First-principles data

LDA predicts that Mn₂FeGe₃ in Cmmm, No. 65 has a magnetic moment of 0.81 μB/atom. r2SCAN predicts that Ti₄Ir₂Co₄NiPtAl₄ in I-42m, No. 121 (uniaxial strain ∥ [001]: +1%) has a cell length a of 5.968 angstrom, a cell parameter along the c axis of 12.06 angstrom, a density of 9.072 g/cm^3, an average nearest-neighbor distance ⟨dNN⟩ of 2.570 angstrom, a shortest Ni nearest-neighbour distance of 2.554 angstrom and a maximum distance from Ni to its first-shell neighbors of 2.560 angstrom. PET-OMAD-S (machine-learned potential) predicts that Ge₂SnSiP₄ in I-4, No. 82 has a C11 of 117.4 GPa, a C12 of 73.61 GPa, a C13 of 22.93 GPa, a C33 of 50.92 GPa and a C44 of 16.35 GPa. r²SCAN+D3(BJ) gives C₅H₃At₂N in Fmm2, No. 42 (same cell size and shape as C₅H₃I₂N) a bulk modulus B0 of 15 GPa. PBEsol predicts that RbAg₂PS₄ in I-42m, No. 121 has a static dielectric constant of 9.6. optB88-vdW gives MgScTi₄Co₆ in I4/mmm, No. 139 a density of states within about 0.4 eV of the Fermi energy of 0.830 states/eV per atom, a spin polarisation in the vicinity of the Fermi level of 11.80 % and a largest on-site spin moment of 0.569 μ_B. M05 predicts that RaAs₂O₆ in P-31m, No. 162 has a theoretical lowest direct band-gap energy E_dir of 6.561 eV. r²SCAN+D3(BJ)-ATM gives Ag₂IrCl₆ in R-3, No. 148 a density of states within about 0.2 eV of the Fermi energy of 0.989 states/eV per atom. PBEsol gives LN-type ZnSnO₃ a C33 of 246.7 GPa, a C44 of 71.23 GPa, a Poisson's ratio (Hill) of 0.317, a longitudinal acoustic velocity (polycrystalline average) of 6.462 km s⁻¹, a polycrystalline shear wave velocity of 3.345 km s⁻¹ and a Debye temperature (elastic) of 496.5 K. PET-OMat-S (machine-learned potential) predicts that CrIrPd₆ in P4/mmm, No. 123 has a C44 of 83.90 GPa, a Poisson's ratio (Hill) of 0.259, a longitudinal acoustic velocity (polycrystalline average) of 4.061 km s⁻¹, a polycrystalline shear wave velocity of 2.315 km s⁻¹ and a Debye temperature (elastic) of 311.7 K. PBEsol+DMFT predicts that CsTiS₂ in R3m, No. 160 has a max. long-lived d moment (PM state) of 0.567 μ_B, a maximum equal-time d-shell moment of 1.542 μ_B and a quasiparticle mass enhancement factor m*/mb of 1.649. PBEsol gives CrTa₄NbSi₆ in P2/m, No. 10 an E_f of -0.04 eV per atom. LDA gives MnPd₂Ga in I4/mmm, No. 139 a μ_orb of the most magnetic element of 0.043 μ_B. PBEsol predicts that NbAg₂ in Immm, No. 71 (remark: doubtful) has a mean Fermi velocity ⟨vF⟩ of 3.458 10⁵ m/s. PBEsol gives FeCo₃Pd₃ in Cm, No. 8 a magnetic moment of 1.30 μB/atom. PBEsol gives HfMoSi in Pnma, No. 62 an E_f of -0.75 eV per atom. TM predicts that NbW6Al in P4/mmm (+0.8% biaxial strain in the (001) plane) has a density of states within about 0.2 eV of the Fermi energy of 0.757 states/eV per atom. WC gives C13H6F4O4Te in P212121 a CBM effective mass of 4.04 m₀. r²SCAN+rVV10 gives V3WC4 in P4/mmm a theoretical band gap of 0.00 eV. PET-OMat-S (machine-learned potential) predicts that Ag₂In₂S₃Te in C2, No. 5 has an E_f of -0.39 eV per atom. r²SCAN+D3(BJ) predicts that laitakarite (Bi₄Se₃) (uniaxial strain ∥ [11-20]: +2.4%) has a mean transverse normal strain of -0.910 %. r2SCAN gives Co₂Ni₉As in P4/mmm, No. 123 a density of states within about 0.4 eV of the Fermi energy of 0.967 states/eV per atom, a spin polarisation in the vicinity of the Fermi level of -65.99 % and a largest on-site spin moment of 2.021 μ_B. HSE06 predicts that RhCo₃Al₄ in P4/mmm, No. 123 (uniaxial strain ∥ [001]: +2.25%) has a theoretical band gap of 0.00 eV. HISS predicts that Ti₃V₂N₄ in C2/m, No. 12 (pressurized to 8 GPa) has a theoretical band gap of 0.00 eV.